r2SCAN+D4 run on SiH₃Br (No. 14) finished: E_latt = 35.1 kJ mol⁻¹, non-dispersion-corrected lattice energy = 18.2 kJ mol⁻¹
r2SCAN run on Hf₂ICl₅ (No. 38) finished: density = 4.37 g/cc, E_hull (compound itself excluded from the hull) = 30 meV/atom, energy of cohesion = 4.37 eV per atom
r2SCAN+U run on Ca2Cr5O10 (P-1) finished: ΔHf = -2.6 eV per atom
r2SCAN run on MnFePd₂ (No. 139) finished: density = 9.33 g/cc, energy of cohesion = 4.30 eV per atom, density of states at the Fermi energy = 0.521 per eV per atom
r2SCAN+rVV10 run on CrVO₅ (No. 62) finished: net magnetic moment μ = 0.1 Bohr magnetons per atom
a learned potential, on a structure that the potential relaxed and DFT didn't run on Sr7Ti2O11 (C2/m) finished: mean atomic volume of the structure optimised with a machine-learned potential and not with DFT = 14.68 Å3/atom, MLIP formation energy (MLIP-relaxed structure, no DFT relaxation) = -3.258 eV per atom, energy relative to competing phases from a machine-learning potential, on a geometry optimized with the potential but not with DFT = 37 meV/atom
PBE run on CeCr2B6 (Immm), no spin finished: ΔHf = -0.6 eV per atom
r2SCAN run on TaPdPt (No. 40) finished: ΔHf = -0.7 eV per atom